First-principles data

hybrid DFT (HSE06) gives Rh2YCa in Fm-3m (using the CaYPt2 cell parameters) a density of states N(E) averaged over approximately EF ± 0.2 eV of 0.298 states/eV per atom and an average electron speed at the Fermi level of 9.001 10⁵ m/s.

DFT-PBEsol predicts that GaGe in P4/nmm (using the SnGe cell parameters) (remark: doubtful) has a density of states N(E) averaged over approximately EF ± 0.2 eV of 0.447 states/eV per atom and an average electron speed at the Fermi level of 9.899 10⁵ m/s.

DFT-PBEsol gives WV4 in R-3m a density of states N(E) averaged over approximately EF ± 0.2 eV of 1.388 states/eV per atom, a shear modulus (VRH average) of 53.32 GPa, an isotropic Young's modulus in the Voigt–Reuss–Hill (VRH) scheme of 148.0 GPa, an elastic stiffness coefficient c11 of 284.8 GPa, an elastic stiffness coefficient c12 of 182.8 GPa and an elastic stiffness coefficient c13 of 189.3 GPa.

OFR2 gives Sn2Si3C4Ge in P3m1 (+0.5% uniaxial strain along [11-20]) a density of states N(E) averaged over approximately EF ± 0.2 eV of 0.097 states/eV per atom.

DFT (r2SCAN) predicts that Co7Ti in Fm-3m (remark: doubtful) has a density of states N(E) averaged over approximately EF ± 0.2 eV of 0.509 states/eV per atom, a spin polarization ratio near the Fermi energy of -68.22 % and a max. atomic spin moment ms of 2.023 Bohr magnetons.

DFT (r2SCAN) gives GaZn2Ti3 in P4/mmm (biaxially strained by +1.5% in the (001) plane) a density of states N(E) averaged over approximately EF ± 0.2 eV of 0.906 states/eV per atom, a total energy per atom referenced to zero strain of 2.314 meV atom⁻¹ and an avg. in-plane stress (+ = tension) of 1.332 GPa.

OFR2 predicts that Au2SrAs2 in I4/mmm has a density of states N(E) averaged over approximately EF ± 0.2 eV of 0.331 states/eV per atom.

mBEEF predicts that delta′-NbN in P63/mmc (+1% biaxial strain in the (11-20) plane) has a density of states N(E) averaged over approximately EF ± 0.2 eV of 0.190 states/eV per atom, an average electron speed at the Fermi level of 4.384 10⁵ m/s, a total energy per atom referenced to zero strain of 5.858 meV atom⁻¹ and an avg. in-plane stress (+ = tension) of 6.647 GPa.

PBEsol+SOC predicts that Sn2NaCsSb2 in P-3m1 has a density of states N(E) averaged over approximately EF ± 0.2 eV of 0.465 states/eV per atom.

DFT (LDA) gives NiFeP in P-62m ([11-20]–[0001] shear strain: +3.6%) a density of states N(E) averaged over approximately EF ± 0.2 eV of 0.719 states/eV per atom, a spin polarization ratio near the Fermi energy of -66.22 % and a max. atomic spin moment ms of 1.296 Bohr magnetons.

DFT-PBEsol predicts that W2GaC in R3m has a density of states N(E) averaged over approximately EF ± 0.2 eV of 0.625 states/eV per atom, an average electron speed at the Fermi level of 4.459 10⁵ m/s, a shear modulus (VRH average) of 92.18 GPa, an isotropic Young's modulus in the Voigt–Reuss–Hill (VRH) scheme of 242.2 GPa, an elastic stiffness coefficient c11 of 300.7 GPa and an elastic stiffness coefficient c12 of 110.3 GPa.

rev-vdW-DF2 gives AlAuSr2 in R3m (using the Sr2PdAl cell parameters) a density of states N(E) averaged over approximately EF ± 0.2 eV of 0.987 states/eV per atom and an average electron speed at the Fermi level of 3.213 10⁵ m/s.

DFT (LDA) predicts that ZrAsSe in Immm has a density of states N(E) averaged over approximately EF ± 0.2 eV of 0.133 states/eV per atom.

DFT (LDA) predicts that V3S5Se in P3m1 has a density of states N(E) averaged over approximately EF ± 0.2 eV of 0.846 states/eV per atom, a spin polarization ratio near the Fermi energy of -17.53 % and a max. atomic spin moment ms of 0.529 Bohr magnetons.

hybrid DFT (HSE06) gives InHf3N in Pmmm a density of states N(E) averaged over approximately EF ± 0.2 eV of 0.433 states/eV per atom.

HLE17 gives CoFeRe in P3m1 a density of states N(E) averaged over approximately EF ± 0.2 eV of 1.153 states/eV per atom, an average electron speed at the Fermi level of 3.437 10⁵ m/s, a spin polarization ratio near the Fermi energy of -35.88 % and a max. atomic spin moment ms of 2.744 Bohr magnetons.

r2SCAN+rVV10 gives Os3Ta in Pm-3m a density of states N(E) averaged over approximately EF ± 0.2 eV of 0.963 states/eV per atom and an average electron speed at the Fermi level of 4.993 10⁵ m/s.

r2SCAN+D3(BJ)+SOC gives VTi3C2Sb2 in P3m1 a density of states N(E) averaged over approximately EF ± 0.2 eV of 0.469 states/eV per atom.

hybrid DFT (HSE06) gives D1a Ni4W a density of states N(E) averaged over approximately EF ± 0.2 eV of 0.512 states/eV per atom.

optPBE-vdW predicts that PbGe2 in I41/amd (on the lattice of SnGe2) has a density of states N(E) averaged over approximately EF ± 0.2 eV of 0.181 states/eV per atom.

WC gives AgGePSe in R3m a density of states N(E) averaged over approximately EF ± 0.2 eV of 0.210 states/eV per atom and an average electron speed at the Fermi level of 3.618 10⁵ m/s.

DFT (LDA) gives ZrInTe in P4/nmm a density of states N(E) averaged over approximately EF ± 0.2 eV of 0.586 states/eV per atom.

TASK predicts that Ag2Zn4AlSi in P-6m2 has a density of states N(E) averaged over approximately EF ± 0.2 eV of 0.267 states/eV per atom.

DFT (r2SCAN) predicts that As3GaN4 in P3m1 has a density of states N(E) averaged over approximately EF ± 0.2 eV of 0.137 states/eV per atom.